Calculated properties

At the rev-vdW-DF2 level, Mo(HBr)(NH2)Br* dissociation to Mo(NH2)Br* + HBr* on β-Mo2N(001) (Mo/N termination) shows a d(Mo–Br) at the transition state for the bond being cleaved of 3.29 angstrom, a magnitude of the imaginary frequency at the transition state in the rigid-slab approximation of 41 1/cm, a Bader charge on the adsorbate in the transition state (net) of -0.54 e and a zero-point vibrational energy correction to the forward reaction barrier of -0.02 eV.